formula  case  method  remark  shortest distance from the molecule's O to the surface's Mo [Å]  shortest distance from the molecule's Mo to the surface's Mo [Å]  height of the precursor's Mo above the undisturbed layer's top heavy atom [Å]  net Bader charge of the adsorbed molecule [e]
clean Mo(110)  MoO2Cl2 adsorbed on a full inhibitor layer of diethyl sulfide (bound by Et2S → C2H5S* + C2H5*; 2.6 per nm²), 1.54 nm² surface unit cell  r2SCAN+rVV10  the inhibitors move aside, over an unknown barrier  2.02  2.54  -2.3  -2.05